crystal  symmetry  case  method  result
Hg<sub>5</sub>Se<sub>4</sub>S  R3m, rhombohedral  -  r2SCAN+rVV10  shear modulus 12 GPa; Young modulus 35 GPa
Cd<sub>3</sub>BeS<sub>4</sub>  I-42m, tetragonal  temperature: 300  DFT-PBEsol  phonon thermal conductivity κ<sub>ph</sub> in the best heat-conducting direction at 300 K (Boltzmann transport, PBEsol functional) 7.17 W/m-K; PBEsol-BTE mean phonon thermal conductivity at 300 K neglecting phonon-isotope scattering 7.09 W/m-K; 4ph share of the total scattering rate of heat-carrying phonons in a PBEsol phonon BTE calculation at 300 K 15.5 %; PBEsol BTE phonon MFP at 50% thermal conductivity accumulation at 300 K 163.2 nm; κ<sub>L</sub> along a at 300 K (PBEsol, phonon BTE) 7.17 W/m-K; lattice thermal conductivity along the b axis at 300 K from the Boltzmann transport equation with PBEsol 7.17 W/m-K